Relaxed structures from a DFT study of HBr adsorbed on Si-terminated tetragonal MoSi2(112) precovered with 6.5 Br per nm²

They can include metastable forms and reference structures, such as a clean host or a free molecule. Learned potentials proposed many of the starting structures, and made any amorphous part.

A slab (Br9HMo24Si60), relaxed in rev-vdW-DF2 with the first 48 atoms held:
94
Lattice="12.8556 0 0 -3.222 9.6417 0 0 0 27.5" pbc="T T F"
Si 3.178 3.18 6
Si 9.606 3.18 6
Si -0.039 6.394 6
Si 6.389 6.394 6
Si 3.172 9.608 6
Si 9.6 9.608 6
Si 5.609 2.397 6.673
Si 12.036 2.397 6.673
Si 2.392 5.611 6.673
Si 8.82 5.611 6.673
Si -0.825 8.825 6.673
Si 5.603 8.825 6.673
Mo 1.581 1.583 7.321
Mo 8.009 1.583 7.321
Mo 4.793 4.797 7.321
Mo 11.22 4.797 7.321
Mo 1.576 8.011 7.321
Mo 8.004 8.011 7.321
Si 3.982 0.769 7.968
Si 10.41 0.769 7.968
Si 0.765 3.983 7.968
Si 7.193 3.983 7.968
Si 3.977 7.197 7.968
Si 10.404 7.197 7.968
Si 3.196 3.199 8.641
Si 9.624 3.199 8.641
Si -0.02 6.413 8.641
Si 6.407 6.413 8.641
Si 3.191 9.627 8.641
Si 9.619 9.627 8.641
Mo 5.597 2.385 9.289
Mo 12.024 2.385 9.289
Mo 2.38 5.599 9.289
Mo 8.808 5.599 9.289
Mo -0.836 8.813 9.289
Mo 5.591 8.813 9.289
Si 1.57 1.571 9.937
Si 7.997 1.571 9.937
Si 4.781 4.785 9.937
Si 11.209 4.785 9.937
Si 1.564 7.999 9.937
Si 7.992 7.999 9.937
Si 4 0.787 10.609
Si 10.428 0.787 10.609
Si 0.784 4.001 10.609
Si 7.212 4.001 10.609
Si 3.995 7.215 10.609
Si 10.423 7.215 10.609
Mo -0.037 6.411 11.236
Mo 3.193 3.189 11.285
Mo 9.632 3.202 11.253
Mo 6.395 6.416 11.266
Mo 3.186 9.601 11.266
Mo 9.621 9.601 11.276
Si 2.34 5.628 11.849
Si -0.799 2.394 11.863
Si 5.603 2.395 11.872
Si 8.828 5.612 11.865
Si 5.617 8.822 11.853
Si -0.887 8.871 11.876
Si -1.613 4.827 12.594
Si 1.74 7.957 12.589
Si 8.037 1.58 12.727
Si 4.827 4.778 12.726
Si 8.025 7.992 12.7
Si 1.599 1.571 12.788
Mo 10.431 0.795 13.092
Mo 7.232 3.995 13.107
Mo 4.067 0.813 13.218
Mo 0.772 4.011 13.162
Mo 4.06 7.237 13.248
Mo 10.435 7.147 13.267
Si 9.635 3.135 13.825
Si 6.479 6.342 13.845
Si 3.28 9.598 13.818
Si 12.725 0.187 13.852
Si 3.24 3.056 13.882
Si -0.106 8.087 13.987
Si 2.679 5.269 14.243
Si 6.032 2.261 14.474
Si 11.994 2.5 14.495
Si 8.911 5.425 14.488
Si -0.346 5.826 14.513
Si 5.969 8.72 14.457
Br 9.877 8.387 15.653
Br 0.334 9.576 15.772
Br 3.348 6.627 15.958
Br 6.104 2.263 16.741
Br 8.679 5.314 16.744
Br 5.922 8.848 16.724
Br 11.853 2.191 16.781
Br -0.46 5.836 16.787
H 1.167 2.887 17.192
Br 2.602 3.118 17.371

A slab (Br9HMo24Si60), relaxed in rev-vdW-DF2 with the first 48 atoms held:
94
Lattice="12.8556 0 0 -3.222 9.6417 0 0 0 27.5" pbc="T T F"
Si 3.178 3.18 6
Si 9.606 3.18 6
Si -0.039 6.394 6
Si 6.389 6.394 6
Si 3.172 9.608 6
Si 9.6 9.608 6
Si 5.609 2.397 6.673
Si 12.036 2.397 6.673
Si 2.392 5.611 6.673
Si 8.82 5.611 6.673
Si -0.825 8.825 6.673
Si 5.603 8.825 6.673
Mo 1.581 1.583 7.321
Mo 8.009 1.583 7.321
Mo 4.793 4.797 7.321
Mo 11.22 4.797 7.321
Mo 1.576 8.011 7.321
Mo 8.004 8.011 7.321
Si 3.982 0.769 7.968
Si 10.41 0.769 7.968
Si 0.765 3.983 7.968
Si 7.193 3.983 7.968
Si 3.977 7.197 7.968
Si 10.404 7.197 7.968
Si 3.196 3.199 8.641
Si 9.624 3.199 8.641
Si -0.02 6.413 8.641
Si 6.407 6.413 8.641
Si 3.191 9.627 8.641
Si 9.619 9.627 8.641
Mo 5.597 2.385 9.289
Mo 12.024 2.385 9.289
Mo 2.38 5.599 9.289
Mo 8.808 5.599 9.289
Mo -0.836 8.813 9.289
Mo 5.591 8.813 9.289
Si 1.57 1.571 9.937
Si 7.997 1.571 9.937
Si 4.781 4.785 9.937
Si 11.209 4.785 9.937
Si 1.564 7.999 9.937
Si 7.992 7.999 9.937
Si 4 0.787 10.609
Si 10.428 0.787 10.609
Si 0.784 4.001 10.609
Si 7.212 4.001 10.609
Si 3.995 7.215 10.609
Si 10.423 7.215 10.609
Mo 3.206 3.196 11.244
Mo 9.608 3.199 11.243
Mo -0.036 6.406 11.259
Mo 6.408 6.393 11.276
Mo 3.204 9.632 11.254
Mo 9.617 9.608 11.26
Si 5.611 2.399 11.869
Si 12.005 2.402 11.89
Si 2.416 5.607 11.851
Si 8.753 5.658 11.881
Si -0.831 8.818 11.863
Si 5.626 8.833 11.877
Si 8.04 1.622 12.604
Si -1.479 4.74 12.588
Si 1.599 1.569 12.735
Si 4.793 4.776 12.722
Si 1.581 7.999 12.751
Si 8.02 8.017 12.785
Mo 4.012 0.775 13.103
Mo 0.847 4 13.127
Mo 3.983 7.222 13.099
Mo 10.437 0.804 13.176
Mo -2.378 7.255 13.223
Mo 7.218 3.937 13.262
Si 3.216 3.141 13.831
Si 0.042 6.342 13.841
Si 6.274 6.615 13.841
Si 3.196 9.579 13.821
Si 9.646 9.573 13.823
Si 9.533 4.886 13.998
Si -0.451 2.23 14.471
Si 5.638 2.246 14.483
Si 9.304 2.617 14.533
Si 2.539 5.587 14.461
Si -0.517 8.744 14.459
Si 5.556 8.939 14.521
Br 6.662 5.187 15.637
Br 9.898 6.434 15.763
Br 5.367 2.142 16.732
Br -0.177 2.271 16.734
Br 2.548 5.605 16.721
Br -0.504 8.787 16.714
Br 9.017 2.629 16.779
Br 5.556 8.626 16.761
H 12.195 0.042 17.955
Br 8.909 8.557 18.859

A slab (Br9HMo24Si60), relaxed in rev-vdW-DF2 with the first 48 atoms held:
94
Lattice="12.8556 0 0 -3.222 9.6417 0 0 0 27.5" pbc="T T F"
Si 3.178 3.18 6
Si 9.606 3.18 6
Si -0.039 6.394 6
Si 6.389 6.394 6
Si 3.172 9.608 6
Si 9.6 9.608 6
Si 5.609 2.397 6.673
Si 12.036 2.397 6.673
Si 2.392 5.611 6.673
Si 8.82 5.611 6.673
Si -0.825 8.825 6.673
Si 5.603 8.825 6.673
Mo 1.581 1.583 7.321
Mo 8.009 1.583 7.321
Mo 4.793 4.797 7.321
Mo 11.22 4.797 7.321
Mo 1.576 8.011 7.321
Mo 8.004 8.011 7.321
Si 3.982 0.769 7.968
Si 10.41 0.769 7.968
Si 0.765 3.983 7.968
Si 7.193 3.983 7.968
Si 3.977 7.197 7.968
Si 10.404 7.197 7.968
Si 3.196 3.199 8.641
Si 9.624 3.199 8.641
Si -0.02 6.413 8.641
Si 6.407 6.413 8.641
Si 3.191 9.627 8.641
Si 9.619 9.627 8.641
Mo 5.597 2.385 9.289
Mo 12.024 2.385 9.289
Mo 2.38 5.599 9.289
Mo 8.808 5.599 9.289
Mo -0.836 8.813 9.289
Mo 5.591 8.813 9.289
Si 1.57 1.571 9.937
Si 7.997 1.571 9.937
Si 4.781 4.785 9.937
Si 11.209 4.785 9.937
Si 1.564 7.999 9.937
Si 7.992 7.999 9.937
Si 4 0.787 10.609
Si 10.428 0.787 10.609
Si 0.784 4.001 10.609
Si 7.212 4.001 10.609
Si 3.995 7.215 10.609
Si 10.423 7.215 10.609
Mo 3.206 3.196 11.244
Mo 9.608 3.2 11.243
Mo -0.036 6.406 11.259
Mo 6.408 6.393 11.275
Mo 3.204 9.632 11.256
Mo 9.617 9.608 11.256
Si 5.61 2.399 11.869
Si 12.006 2.401 11.89
Si 2.415 5.607 11.852
Si 8.753 5.659 11.879
Si -0.832 8.819 11.863
Si 5.626 8.832 11.877
Si 8.04 1.622 12.607
Si -1.481 4.742 12.588
Si 1.598 1.569 12.735
Si 4.793 4.776 12.718
Si 1.58 7.999 12.758
Si 8.019 8.016 12.782
Mo 4.011 0.776 13.103
Mo 0.845 4 13.129
Mo 3.983 7.221 13.101
Mo 10.438 0.804 13.173
Mo -2.379 7.256 13.22
Mo 7.218 3.937 13.261
Si 3.215 3.142 13.829
Si 0.041 6.341 13.845
Si 6.275 6.61 13.839
Si 3.198 9.578 13.825
Si 9.642 9.575 13.816
Si 9.528 4.888 13.996
Si -0.449 2.231 14.476
Si 5.644 2.239 14.484
Si 9.307 2.618 14.535
Si 2.538 5.588 14.464
Si -0.52 8.745 14.459
Si 5.566 8.935 14.521
Br 6.657 5.181 15.638
Br 9.898 6.439 15.757
Br -0.171 2.129 16.739
Br 5.36 2.148 16.732
Br 2.548 5.594 16.723
Br -0.53 8.801 16.713
Br 9.026 2.642 16.78
Br 5.606 8.619 16.766
H -0.808 4.283 17.961
Br -1.153 5.29 18.937

A slab (Br9HMo24Si60), relaxed in rev-vdW-DF2 with the first 48 atoms held:
94
Lattice="12.8556 0 0 -3.222 9.6417 0 0 0 27.5" pbc="T T F"
Si 3.178 3.18 6
Si 9.606 3.18 6
Si -0.039 6.394 6
Si 6.389 6.394 6
Si 3.172 9.608 6
Si 9.6 9.608 6
Si 5.609 2.397 6.673
Si 12.036 2.397 6.673
Si 2.392 5.611 6.673
Si 8.82 5.611 6.673
Si -0.825 8.825 6.673
Si 5.603 8.825 6.673
Mo 1.581 1.583 7.321
Mo 8.009 1.583 7.321
Mo 4.793 4.797 7.321
Mo 11.22 4.797 7.321
Mo 1.576 8.011 7.321
Mo 8.004 8.011 7.321
Si 3.982 0.769 7.968
Si 10.41 0.769 7.968
Si 0.765 3.983 7.968
Si 7.193 3.983 7.968
Si 3.977 7.197 7.968
Si 10.404 7.197 7.968
Si 3.196 3.199 8.641
Si 9.624 3.199 8.641
Si -0.02 6.413 8.641
Si 6.407 6.413 8.641
Si 3.191 9.627 8.641
Si 9.619 9.627 8.641
Mo 5.597 2.385 9.289
Mo 12.024 2.385 9.289
Mo 2.38 5.599 9.289
Mo 8.808 5.599 9.289
Mo -0.836 8.813 9.289
Mo 5.591 8.813 9.289
Si 1.57 1.571 9.937
Si 7.997 1.571 9.937
Si 4.781 4.785 9.937
Si 11.209 4.785 9.937
Si 1.564 7.999 9.937
Si 7.992 7.999 9.937
Si 4 0.787 10.609
Si 10.428 0.787 10.609
Si 0.784 4.001 10.609
Si 7.212 4.001 10.609
Si 3.995 7.215 10.609
Si 10.423 7.215 10.609
Mo 3.206 3.197 11.244
Mo 9.608 3.2 11.243
Mo -0.036 6.407 11.259
Mo 6.409 6.393 11.276
Mo 3.203 9.632 11.257
Mo 9.617 9.608 11.259
Si 5.611 2.399 11.866
Si 12.005 2.401 11.894
Si 2.415 5.607 11.852
Si 8.754 5.659 11.882
Si -0.832 8.819 11.863
Si 5.625 8.833 11.878
Si 8.04 1.622 12.601
Si -1.478 4.742 12.588
Si 1.598 1.57 12.735
Si 4.791 4.777 12.719
Si 1.579 8 12.753
Si 8.02 8.017 12.784
Mo 4.011 0.776 13.104
Mo 0.846 4 13.127
Mo 3.981 7.222 13.099
Mo 10.436 0.804 13.175
Mo -2.38 7.255 13.224
Mo 7.218 3.936 13.257
Si 3.214 3.145 13.83
Si 0.041 6.344 13.844
Si 6.268 6.619 13.834
Si 3.195 9.581 13.826
Si 9.642 9.578 13.822
Si 9.534 4.88 13.996
Si -0.452 2.236 14.485
Si 5.634 2.254 14.472
Si 9.295 2.612 14.536
Si 2.532 5.596 14.463
Si -0.528 8.751 14.459
Si 5.56 8.94 14.525
Br 6.677 5.192 15.624
Br 9.905 6.429 15.767
Br 5.33 2.108 16.738
Br -0.218 2.251 16.73
Br 2.57 5.605 16.722
Br -0.533 8.797 16.719
Br 8.978 2.628 16.777
Br 5.599 8.607 16.765
H 5.795 4.023 18.397
Br 6.159 5.103 19.284
